compound, symmetry, system, theory, density of states within about 0.2 eV of the Fermi level [states/eV per atom]
Nb2TaMo6, "C2/m, No. 12", -1.5% [100] uniaxial strain, r2SCAN-L, 0.510